First-principles data

compound  symmetry  system  functional  remark  result
Cu(111) with adsorbed cyclo-C(CF3)CHC(CF3)OSiO  -  -  RPBE//rev-vdW-DF2  the same calculation in rev-vdW-DF2 missed its lab check  formation energy (against HF(g), CH4(g), H2O(g), SiH4(g) and H2(g)) 11.02 eV
aqueous cleavage of the Si-O bond of Si(CH3)3-OSiH3 (a cluster model of a low-k organosilicate) by NH2OH (by its O)  -  3 extra explicit H2O, [etchant] = 1 M, associative pathway  PBE0-D3(BJ)/SMD//B3LYP-D4  this method missed its lab check  Gibbs energy of the reactant complex relative to the separated reactants (25 °C) 29.3 kJ/mol; Gibbs energy of the first transition state relative to the separated reactants (Si-O forms, 25 °C) 97.5 kJ/mol; Gibbs energy of the intermediate relative to the separated reactants (adduct, 25 °C) 90.5 kJ/mol; Gibbs energy of the second transition state relative to the separated reactants (Si-O breaks, 25 °C) 113.8 kJ/mol; Gibbs energy of the product complex relative to the separated reactants (25 °C) 44.2 kJ/mol
am-InGaZnO4  -  O atom (bonded to 2 Ga and 1 Zn; 3.09 Å from the defect) at an O vacancy (charge +2; the missing O was bonded to 2 Ga and 1 Zn; nearest metals Zn at 1.6 Å, Ga at 2.3 Å, Ga at 2.3 Å, Ga at 2.6 Å and Ga at 3.2 Å)  r²SCAN  such values missed their lab check; a learned potential made the glass; the sign means little, as η is near 1  quadrupole coupling C_Q of ¹⁷O -4.05 MHz; field-gradient asymmetry η 0.90
α-quartz SiO2(0001) with a surface F density of 9.7 nm⁻²  -  etch step (*O)2SiF2 + HF(g) → (*O)SiF3 + *OH (HF breaking the Si-O back bond), simulation cell of 1.44 nm²  transition-state theory on r2SCAN+rVV10  this method missed its lab check on barriers  log10 of the rate of crossing the barrier in s⁻¹ (from the gas at 1 Torr, per free site, 25 °C) -11.1; log10 of the rate of crossing the barrier in s⁻¹ (from the gas at 1 Torr, per free site, 250 °C) -5.3; log10 of the rate of crossing the barrier in s⁻¹ (from the gas at 1 Torr, per free site, 600 °C) -2.1; log10 of the rate constant of crossing the barrier in s⁻¹ (from the adsorbed state, 25 °C) -6.4; log10 of the rate constant of crossing the barrier in s⁻¹ (from the adsorbed state, 250 °C) 1.3; log10 of the rate constant of crossing the barrier in s⁻¹ (from the adsorbed state, 600 °C) 5.4
bare Ru(0001)  -  reaction C6H13S* → C6H12 + SH* at a full inhibitor layer of hexanethiol (bound by HexSH → C6H13S* + ½ H2; 5.7 per nm²), 1.57 nm² cell  transition-state theory on r2SCAN+rVV10  this method missed its lab check on layers' densities and losses; a lower path may exist; with estimated vibrations  Arrhenius activation energy of the forward reaction (250 °C) 1.65 eV; log10 of the prefactor of the forward reaction in s⁻¹ (250 °C) 13.2; log10 of the rate constant of the forward reaction in s⁻¹ (250 °C) -2.7; log10 of the reverse rate constant in s⁻¹ (250 °C) 10.0
reaction HCl* → Cl* + H* on Al-terminated θ-CuAl2(001) precovered with 5.5 Cl per nm²  -  in-plane cell area 1.46 nm²  rev-vdW-DF2  this method missed its lab check on clean surfaces' barriers; the clean surface's value is doubtful  energy of the transition state less that on the clean surface, both relative to the gas 0.17 eV
hydroxylated (111) facet of bixbyite-structured In2O3 with 3.4 bridged OH groups/nm²  -  band of the bend of OH bonded to two In (one mode per cell) at the reacting site before the step O-H* + SiMe3(NMe2) → O-SiMe3* + HNMe2, in-plane cell area of 1.8 nm²  r2SCAN+rVV10  not checked against measurements  infrared intensity (per cell, field normal to the surface) 0.1 km/mol
a-HfO2 (6.7 OH/nm²)  -  reaction O-H* + Hf(MeCp)2Me2 → O-Hf(MeCp)Me2* + MeCpH (Hf(MeCp)2Me2 = dimethylbis(methylcyclopentadienyl)hafnium) at a full inhibitor layer of (dimethylamino)trimethylsilane (bound by SiMe3(NMe2) + H* → SiC3H9* + C2H7N; 2.5 per nm²), 1.19 nm² supercell, gas pressure 10 Pa  transition-state theory on r2SCAN+rVV10  not checked against measurements; from a constrained structure, not a true saddle; one patch of a glass that a learned potential made; the final products' energy is unknown; with estimated vibrations  log10 of the net rate per site in s⁻¹, ignoring competing reactions (150 °C) -39.5; log10 of the net rate per site in s⁻¹, ignoring competing reactions (250 °C) -32.5; log10 of the net rate per site in s⁻¹, ignoring competing reactions (350 °C) -27.7
gold  Fm-3m, No. 225  freestanding [110]-oriented nanowire, 0.73 nm in diameter,, 7 atoms/cell, 300 K, I ∥ wire axis  RPBE on rescaled r2SCAN geometries  not checked against measurements  ballistic conductance (Fermi level shifted by -0.2 eV) 4.99 G₀; ballistic conductance (Fermi level shifted by -0.1 eV) 5.00 G₀; ballistic conductance (Fermi level shifted by +0.1 eV) 5.51 G₀; ballistic conductance (Fermi level shifted by +0.2 eV) 6.02 G₀
ordered Hf0.5Zr0.5O2  Pc, No. 7  Sb_Hf defect, polar orthorhombic phase, Hf and Zr in alternate (001) planes, charge -2, spin 1/2, about C1 symmetry, nucleus: Zr with 7 O at 2.13 to 2.35 Å, with the most spin  HSE06  hardly checked against measurements for such a metal; this charge is never the stable one; a lower, rearranged state exists; the orbital term is left out, and may be large; the isotropic part lacks core polarization  axial ⁹¹Zr hyperfine coupling b (A∥ = a + 2b) -8.63 MHz
diamond cubic elemental silicon  Fd-3m, No. 227  In_Si-C_Si associate, charge -1, C3v symmetry, local vibrational mode: the highest of 2, 2-fold degenerate  HSE06 at r2SCAN's lattice  -  harmonic wavenumber (64-site cell, one k-point) 681 cm-1
clean (110) facet of W  -  reaction MoCp2H2 → MoH(C5H5)2* + H* (MoCp2H2 = bis(cyclopentadienyl)dihydridomolybdenum) at a full inhibitor layer of butanethiol (bound by BuSH → C4H9* + S* + ½ H2; 2.7 per nm²), less one molecule per cell,, 1.48 nm² supercell, gas pressure 10 Pa  transition-state theory on r2SCAN+rVV10  not checked against measurements; the inhibitors move aside, over an unknown barrier; with estimated vibrations  Arrhenius activation energy of the reaction from the adsorbed state (250 °C) 0.51 eV; log10 of the prefactor of the reaction from the adsorbed state in s⁻¹ (250 °C) 13.1; log10 of the rate constant of the reaction from the adsorbed state in s⁻¹ (250 °C) 8.2; log10 of the reverse rate constant in s⁻¹ (250 °C) 5.0; log10 of the reaction probability per collision (250 °C) 0.0
the gas-phase reaction SeH(OiPr) → Se + iPrOH  -  -  PBE0-D3(BJ)  not checked against measurements  reaction enthalpy at 298 K 98.8 kJ/mol; reaction entropy at 298 K and 1 bar 127 J/(mol K)
hexagonal gallium mononitride  -  V_Ga defect, charge 0, spin 3/2, about C3v symmetry, nucleus: Ga with 4 N at 1.92 to 1.96 Å, 1.92 Å from the atom with the most spin, mean of 6 alike  DD-PBE0 on HSE06 geometries  -  quadrupole coupling eQVzz/h of ⁶⁹Ga 8.18 MHz; net spin on the atom (in its Voronoi cell) -0.004 electrons
germanium-I  -  Ru_Ge defect, at the measured lattice, charge 0, atom: Ge with 1 Ru at 2.37 Å and 3 Ge at 2.46 to 2.47 Å, 2.4 Å from the defect  r2SCAN ΔSCF  such values missed their lab check; one k-point can split like atoms by about 0.3 eV  core-level Ge 2p binding-energy shift (relative to the perfect crystal) -0.34 eV; initial-state part of the Ge 2p shift (relative to the perfect crystal) -0.28 eV; final-state (screening) part of the Ge 2p shift (relative to the perfect crystal) -0.06 eV
C on a Si site at the Σ5 (210)[001] symmetric tilt grain boundary of CaF2-type NiSi2  -  most favorable segregation site, 1 solute per 1.30 nm²  r²SCAN  -  shortest C-Si distance from the solute 1.92 Å; shortest C-Ni distance from the solute 2.03 Å; Bader charge of the C solute -2.67 e; Hirshfeld magnetic moment of the C solute 0.00 μB; Voronoi volume of the C solute 11.5 Å³
Al(CH3)3* → Al(CH3)2* + CH3* on Mo(321)  -  -  r2SCAN+rVV10//rev-vdW-DF2  the same calculation in rev-vdW-DF2 missed its lab check; no saddle was found on the path; the top lies below the separated reactants or products  energy of the proposed path's top above the adsorbed reactant -0.02 eV; energy of the proposed path's top relative to the gas-phase reactant -2.86 eV
nickel monoaluminide  Pm-3m, No. 221  copper diffusion via vacancies, substituting for Al, as a complex with a vacant Al site  PBEsol on r2SCAN geometries  not checked against measurements  solute-vacancy binding energy (positive if they attract) 0.09 eV
a-Al2O3 (7.2 OH/nm²)  -  reaction [C2H3O2]* + Mo(CO)6 → [C2H3O2]Mo(CO)5* + CO at a full inhibitor layer of acetic acid (bound by AcOH + OH* → C2H3O2* + H2O; 5.4 per nm²), 1.11 nm² supercell, gas pressure 10 Pa  transition-state theory on optB88-vdW//r2SCAN+rVV10  not checked against measurements; one patch of a glass that a learned potential made; the reference layer relaxed to a lower form; the slab has a lower form; with estimated vibrations  Arrhenius activation energy of the reaction from the adsorbed state (250 °C) 1.25 eV; log10 of the rate constant of the reaction from the adsorbed state in s⁻¹ (250 °C) 1.0; log10 of the reverse rate constant in s⁻¹ (250 °C) 7.2; log10 of the reaction probability per collision (250 °C) -9.8
a-In–Ga–Zn–O with cation ratio In:Ga:Zn = 1:3:2  -  O atom (bonded to 1 Ga and 2 Zn at 1.87 to 1.91 Å), defect-free quenched configuration #5  HSE06 on r2SCAN geometries  such values missed their lab check; a learned potential made the glass  quadrupole coupling C_Q of ¹⁷O 5.06 MHz
amorphous In-Ga-O with In:Ga = 1:1  -  Ga atom (neighbours O at 1.82, 1.84, 1.86 and 1.89 Å; nearest metal Ga at 2.82 Å; 2.3 Å from the defect) at interstitial H (charge 0; as H on metal; nearest metals In at 1.9 Å, Ga at 2.3 Å, In at 2.5 Å, Ga at 2.9 Å and In at 3.1 Å)  LAK on r2SCAN geometries  a learned potential made the glass; the structure isn't a minimum in HSE06; this form is never the stable one in HSE06  net s spin on the atom (in its PAW sphere) -0.004 electrons; net p spin on the atom (in its PAW sphere) -0.007 electrons; net d spin on the atom (in its PAW sphere) 0.000 electrons
Cl_Ni at the NiAl(110)/α-quartz SiO2(0001) coincidence interface with O-terminated SiO2  -  1 solute per 1.74 nm², 15:8 surface unit cell match, twist angle 30°, SiO2 strain 2.9% and 0.8%  PBEsol  the same calculation in r2SCAN missed its lab check; an idealized interface, with no sites tried inside the SiO2; the partner has distorted; a lower, rearranged form isn't counted; the conductor would break within itself first; the fracture surfaces are metastable; the bare oxygen-rich face may have a lower form  Rice-Wang change in the work of separation per solute atom (negative if embrittling) (solute on the NiAl fracture surface) -0.23 eV